When the reaction Si-CH3 + HCl → Si-Cl + CH4 of one molecule with one Si-CH3 bond in hydrogenated amorphous silicon carbide (SiC:H) with 42% H (modelled as Si40C44H60) (at one 1.89 Å bond picked as typical, with the attacked Si bonded to 3 C and 1 Si, and the leaving C to 3 H and 1 Si at angles of 107°, 107° and 119° to the bond) is calculated with r²SCAN on r²SCAN+rVV10 geometries (remark: not checked against measurements; the glass is a bond-switching model), the energy of the pre-reaction complex relative to the gas-phase molecule and the bare glass is -0.25 eV.
When H transfer from CH3CH2OH* to iPr-amd* to form HiPr-amd* and CH3CH2O* on Co(0001) (HiPr-amd: N,N'-diisopropylacetamidine, iPr-amd: N,N'-diisopropylacetamidinate) is calculated with harmonic transition-state theory on rev-vdW-DF2 (remark: this method missed its lab check on barriers), the log10 of the forward rate constant in s⁻¹ at 200 °C, per site at unit coverages is 10.4, the log10 of the forward rate constant in s⁻¹ at 300 °C, per site at unit coverages is 10.6, the log10 of the forward rate constant in s⁻¹ at 400 °C, per site at unit coverages is 10.7 and the common logarithm of the rate constant of the back reaction in s⁻¹ per site, at 300 °C and unit coverages is 8.2.
When the gas-phase dissociative ionization e⁻ + RhCp(CO)(NMe3) → Rh(CO)(NMe3)⁺ + Cp + 2 e⁻ is calculated with B2GP-PLYP-D3(BJ)//ωB97X-D3(BJ) (remark: not checked against measurements; a ground state's spin is unsure), the thermochemical threshold at 0 K is 10.01 eV.
We ran RPBE on rescaled r²SCAN geometries on a free-standing (111) slab, 1.24 nm thick, of cubic NiSi2 (space group #225) (12 atomic layers thick, Si surface and Ni subsurface layers on each side, 0.78 Å apart before relaxation) and found that its density of states at the Fermi level is 0.387 states/(eV atom).
We ran harmonic transition-state theory on rev-vdW-DF2 on C2H2* → 2 CH* on B-precovered Ir(111) (23.3 B/nm²) (periodic surface cell of 1.03 square nanometres) (remark: this method missed its lab check on clean surfaces' barriers; the surface itself rearranges; the layer rearranges into a higher form than its reference, and a lower one may exist; the saddle has no imaginary mode on a rigid slab; the search may have missed a lower arrangement of the layer) and found that its log10 of the forward rate constant in s⁻¹ at 200 °C is -1.0, its log10 of the forward rate constant in s⁻¹ at 300 °C is 1.5 and its log10 of the forward rate constant in s⁻¹ at 400 °C is 3.3.
We ran r²SCAN+rVV10 on the clean m-HfO2(-111) surface with an adsorbed Ni_6 cluster (best structure from the search, no reaction with the substrate) (remark: this method missed its lab check; rests on an intact structure that is metastable against reacting with the surface) and found that its energy gain per atom on clustering of isolated adatoms (positive if clustering is favorable) is 1.21 eV.
When the reaction [CH3O3S]* + Hf(NMe2)4 → NMe2* + [CH3O3S]Hf(NMe2)3 (Hf(NMe2)4 = tetrakis(dimethylamido)hafnium) at a full inhibitor layer of methanesulfonic acid (bound by MeSO3H + NH2* → CH3SO3* + NH3; 3.4 per nm²) on a-Si3N4 with 4.3 NH2/nm² and 4.3 NH/nm² (1.16 nm² periodic slab model) is calculated with optB88-vdW//r²SCAN+rVV10 (remark: not checked against measurements; a higher saddle may lie on the way; an unconfirmed saddle; its edge-sharing tetrahedra may be unusually reactive; one patch of a glass that a learned potential made; the slab has a lower form), the ETS relative to the separated reactants is 2.65 eV and the energy barrier with respect to the adsorbed state is 3.67 eV.
We ran HSE06 on r²SCAN+rVV10 geometries on 2H-MoSe2 (P63/mmc) with V on 12.5% of the Mo sites (2.0×10²¹ cm⁻³) (bulk layered crystal, periodic array of neutral dopants, at the undoped r2SCAN+rVV10 lattice, no spin-orbit coupling) (remark: not checked against measurements; its carriers are neither clearly free nor bound; the valence band edge is ill-defined) and found that its ΔE on doping, lowest split VBM level (minority spin) is -0.514 eV, its VBM spectral weight in the lowest of its split levels (minority spin) is 28 %, its doping-induced energy shift of the second-lowest VBM sublevel, minority spin is 0.539 eV and its spectral weight of the next-to-lowest minority-spin level formed by the splitting of the top of the valence band is 69 %.
We ran r²SCAN+rVV10 on a freestanding (111)-oriented Hf0.5Zr0.5O2 thin film 4 cation layers thick, cut from the ferroelectric orthorhombic Pca2_1 phase (polar axis: c, ordering: alternate Hf/Zr planes, positive face: F⁻ added, negative face: O → F, count on each face: 1 per 45 Å² cell) (remark: not checked against measurements) and found that its average M–F_2c bond length on the negative polar face is 2.17 angstrom, its Bader charge averaged over F atoms bound to 2 cations on the face with negative polarization charge is -0.78 e, its average M–O_2c bond length on the negative polar face is 1.99 angstrom, its Bader charge averaged over O atoms bound to 2 cations on the face with negative polarization charge is -1.26 e, its average M–O_3c bond length on the negative polar face is 2.15 angstrom and its Bader charge averaged over O atoms bound to 3 cations on the face with negative polarization charge is -1.33 e.
We ran r²SCAN-D4//ωB97X-D3(BJ) on the gas-phase silylation reaction GaF3 + SiH4 → Ga(SiH3)F2 + HF (remark: not checked against measurements) and found that its heat of reaction ΔH at 298 K is 31.6 kJ/mol.
We ran ωB97M-V//ωB97X-D3(BJ) on the EI fragmentation BH(NH2) + e⁻ → [NH2]⁺ + BH + 2e⁻ (gas phase) (remark: not checked against measurements) and found that its thermochemical threshold at 0 K is 16.11 eV.
When the reaction SiH4(g) → SiH3* + H* (dissociative adsorption) at the two atoms of one dimer (bare Si and bare Si) on clean Si0.75Ge0.25(001)-(2×1) surface of a layer commensurate with the silicon lattice (−1.0% in-plane strain) (2.36 nm² simulation cell) is calculated with r²SCAN+rVV10 (remark: one random arrangement of the alloy), the difference in zero-point energy between the transition state and the adsorbed state is -0.02 eV, the ZPE correction to the apparent activation barrier, measured from the separated reactants is 0.02 eV, the zero-point energy correction to the adsorption energy before reaction is 0.04 eV and the ZPE(product) − ZPE(separated reactants) is 0.06 eV.
When an O atom (bonded to 1 In, 1 Ga and 2 Zn; 3.31 Å from the defect) at interstitial H (charge -1; as H on metal; nearest metals Zn at 1.6 Å, In at 1.9 Å, In at 3.0 Å, Zn at 3.3 Å and Zn at 3.3 Å) in amorphous In-Ga-Zn oxide (In:Ga:Zn = 2:2:1) is calculated with HSE06 on r²SCAN geometries (remark: such values missed their lab check; a learned potential made the glass; usually not the lowest form at this charge; includes a lasting rearrangement of the glass), the ¹⁷O quadrupolar coupling constant C_Q is 2.55 MHz.
We ran binary-encounter-Bethe (BEB) theory on Hartree-Fock orbitals with an ωB97M-V threshold on gaseous Zr(OMe)2 (name: dimethoxozirconium) (remark: not checked against measurements; Hartree-Fock's electronic state may differ from DFT's; a ground state's spin is unsure; spin-contaminated) and found that its ⟨σ_ion v⟩ for Maxwellian electrons at kT_e = 2 eV is 2.5e-15 m³/s, its ⟨σ_ion v⟩ for Maxwellian electrons at kT_e = 3 eV is 9.7e-15 m³/s, its ⟨σ_ion v⟩ for Maxwellian electrons at kT_e = 5 eV is 3.5e-14 m³/s and its ⟨σ_ion v⟩ for Maxwellian electrons at kT_e = 10 eV is 1.2e-13 m³/s.
We ran r2SCAN meta-GGA on an O atom (of a hydroxyl; neighbours Zn at 1.97 Å (which has 4 O), In at 2.22 Å (5 O), In at 2.46 Å (3 O); H at 0.975 Å; 0.97 Å from the defect) at interstitial H (charge -1; as a hydroxyl; nearest metals Zn at 2.5 Å, In at 2.5 Å, In at 2.6 Å, Zn at 2.6 Å and In at 3.6 Å) in amorphous InGaZnO4 of low density (5.24 g/cm³) (remark: not checked against measurements; a learned potential made the glass; metals trap two of the electrons, and in HSE06 such forms are almost never as stable as charge +1; includes a lasting rearrangement of the glass; without the cell's charged background, about 0.2 eV higher per unit of positive charge; with the core hole its sign may differ) and found that its initial-state O 1s core-level shift (CLS) from the mean O binding energy in the defect-free film is 0.66 eV and its O 1s binding energy shift in the initial-state approximation, relative to the same atom without the defect is 0.98 eV.
When the potassium interstitial (K_i) in 2H-WSe2 (space group #194) is calculated with DD-RSH-CAM (remark: a lower state may be missing; this method missed its lab check), the q_max (stable charge states) is 1 e and the minimum stable charge state is 0.00 e.
We ran r²SCAN on HSE06 geometries on a missing indium atom (v_In) in bixbyite In2O3 (space group #206) (charge 0, spin 1/2, on the In site with 6 O at a mean 2.19 Å, about C2 symmetry, nucleus: In with 6 O at 2.10 to 2.31 Å, 4.47 Å from the atom with the most spin, mean of 2 alike) and found that its CQ(¹¹⁵In) is 174 MHz and its net unpaired spin inside the atomic Voronoi polyhedron is 0.000 electrons.
When an F atom (in C2H2F3O2; bonded to C; one of 3 alike) of reacted CF3COOH (turned into C2H2F3O2 (with H from the slab, on Si)) on (100)-oriented Si0.5Ge0.5 in the 2×1 dimer reconstruction with one chemisorbed H at every dimer atom (areal coverage of 0.82 per square nanometer) is calculated with PBEsol ΔSCF on r²SCAN+rVV10 geometries (remark: one random arrangement of the alloy; other products may be lower), the EB(F 1s) (adsorbate-free surface E_vac = 0, calibrated to one experimental line) is 692.91 eV.
We ran r²SCAN+rVV10//rev-vdW-DF2 on the reaction Ni(acac)2* → Ni(CH3C(O)CC(CH3)O)(acac)* + H* on Al/Ni-terminated NiAl(110) (acac: acetylacetonate) (remark: this method puts whole depositions too far uphill) and found that its energy of reaction with all species adsorbed separately is -0.52 eV.
When random substitution of ruthenium by phosphorus in hexagonal Ru (space group #194) (defect-to-lattice-site ratio 3.1:100) is calculated with DFT (PBEsol), the root mean square deviation (RMSD) of atomic positions from the lattice sites is 0.04 angstrom and the largest principal strain against the perfect crystal at equal volume (in any cell, uncertain by up to 2 points) is 0.2 %.
When tetragonal HfGeTe (space group #129) (r2SCAN-optimized geometry) is calculated with HSE06 hybrid DFT, the Sharvin conductance per unit area through the (001) plane is 0.0587 ×10¹⁵ S/m², the Sharvin conductance per unit area through the (100) plane is 0.316 ×10¹⁵ S/m², the Sharvin conductance per unit area through the (110) plane is 0.292 ×10¹⁵ S/m², the Sharvin conductance per unit area through the (101) plane is 0.298 ×10¹⁵ S/m² and the Sharvin conductance per unit area through the (111) plane is 0.283 ×10¹⁵ S/m².
We ran transition-state theory on r²SCAN+rVV10 on the reaction Si-CH3 + NH3 → Si-NH2 + CH4 of one molecule with one Si-CH3 bond in low-k organosilicate glass (SiCOH) with a 1:1 CH3:Si ratio (Si22C22O33H66 supercell) (representative scissile bond of 1.85 Å, attacked Si center bearing 3 O and 1 C, departing C bearing 3 H and 1 Si, angled 110°, 111° and 112° from that bond) (remark: not checked against measurements; the glass is a bond-switching model; no tunnelling or back reaction) and found that its lg A at 25 °C (prefactor A in s⁻¹, incl. ZPVE contribution) is 15.5, its log10 rate coefficient (s⁻¹, molecule already at the bond, 400 °C) is -2.3, its log10 of the reaction rate per bond in s⁻¹ at 400 °C, in equilibrium with the gas at 1 bar is -11.0, its lg A at 400 °C (prefactor A in s⁻¹, incl. ZPVE contribution) is 14.0, its log10 rate coefficient (s⁻¹, molecule already at the bond, 900 °C) is 4.2 and its log10 of the reaction rate per bond in s⁻¹ at 900 °C, in equilibrium with the gas at 1 bar is -3.7.
When interstitial H near the interface of pseudomorphic Al0.25Ga0.75N on GaN(0001) (5.2 Å into the Al0.25Ga0.75N from interface 2, the N face, (000-1), of GaN against Al0.25Ga0.75N, bonded to 1 Ga + 1 N at charge +1, bonded to 3 Ga at charge -1) is calculated with HSE06 hybrid DFT (remark: one site in one model; this method missed its lab check), the effective U for charge state 0 is -1.74 eV.
When an M-phase (P21/c) ZrO2 (001) film with 6 layers of metal ions and vacuum on both sides (peroxo groups on both surfaces from 2 additional O per 27 Å² on each) is calculated with r²SCAN+rVV10 (remark: not checked against measurements; the k-mesh can miss a band edge), the bulk-referenced electron affinity (average of the two surfaces) is 4.67 eV.
When the reaction MoO2(OH)(g) → MoO2(g) + OH(g) is calculated with B2GP-PLYP-D3(BJ)//ωB97X-D3(BJ) (remark: not checked against measurements), the bond dissociation energy (BDE) at 0 K is 4.91 eV.
We ran RPBE//rev-vdW-DF2 on H adatom on the Mo(110) surface with an initial B areal density of 24.0 nm⁻² (periodic surface cell of 1.75 square nanometres) (remark: the same calculation in rev-vdW-DF2 missed its lab check on clean surfaces; the search may have missed a lower arrangement of the layer) and found that its E_f [reference species: H2(g)] is -0.75 eV.
When an O atom (bonded to 1 In, 1 Ga and 2 Zn; 2.38 Å from the defect) at interstitial H (charge -1; as H on metal; nearest metals Zn at 1.8 Å, In at 1.9 Å, Ga at 2.9 Å, Zn at 3.1 Å and In at 3.1 Å) in amorphous multicomponent oxide with In, Ga and Zn cations in a mole ratio of 3:2:1 is calculated with r2SCAN meta-GGA (remark: not checked against measurements; a learned potential made the glass; usually not the lowest form at this charge; without the cell's charged background, about 0.2 eV higher per unit of positive charge; with the core hole its sign may differ), the initial-state O 1s core-level shift (CLS) from the mean O binding energy in the defect-free film is 0.14 eV and the O 1s binding energy shift in the initial-state approximation, relative to the same atom without the defect is -0.19 eV.
We ran DD-r²SCAN on ruthenium replacing gallium (Ru_Ga) in hexagonal GaN (most favourable atomic arrangement for each defect charge) (remark: not checked against measurements) and found that its algebraically smallest eigenvalue of Pij, the elastic dipole tensor, in the 0 charge state (positive if the crystal expands) is 0.9 eV, its median of the three elastic dipole tensor eigenvalues for the defect with charge 0 (positive when the crystal tends to expand) is 3.6 eV and its largest principal value of the elastic dipole tensor in charge state 0 (positive for lattice expansion) is 9.8 eV.
We ran PBE0-D3(BJ) on the gas-phase reaction TaF4(OtBu) → TaF4(OH) + Me2C=CH2 (remark: not checked against measurements) and found that its single-step enthalpy barrier at 298 K is 147.4 kJ/mol and its entropy of activation at 298 K and 1 bar (one step) is 16 J/(mol K).
When Mn(CO)⁺ formation from gas-phase MnBr(CO) (e⁻ + MnBr(CO) → Mn(CO)⁺ + Br + 2e⁻) is calculated with B2GP-PLYP-D3(BJ)//ωB97X-D3(BJ) (remark: not checked against measurements; spin-contaminated), the thermochemical threshold at 0 K is 9.97 eV.
We ran scalar-relativistic MP2 on an isolated Ar⁰–Se⁰ atom pair (head-on impact, CM-frame energies, lowest electronic state obtained) (remark: not checked against measurements) and found that its distance of closest approach at 1 eV is 2.439 angstrom, its distance of closest approach at 3 eV is 1.904 angstrom, its distance of closest approach at 10 eV is 1.580 angstrom, its distance of closest approach at 30 eV is 1.318 angstrom, its distance of closest approach at 100 eV is 1.034 angstrom and its distance of closest approach at 300 eV is 0.765 angstrom.
When the hydrogen interstitial (H_i) in zinc-blende GaAs (space group #216) (charge 0, spin 1/2, about C3v symmetry, nucleus: As with 4 Ga at 2.43 to 2.45 Å, 4.58 Å from the atom with the most spin, mean of 3 alike) is calculated with HSE06 hybrid DFT (remark: this charge is never the stable one; the isotropic part lacks core polarization; in a test radical the isotropic part was over 25% off the all-electron value), the ⁷⁵As isotropic hyperfine coupling constant a_iso is 43.5 MHz and the ⁷⁵As anisotropic hyperfine constant b (A∥ = a + 2b) is 7.74 MHz.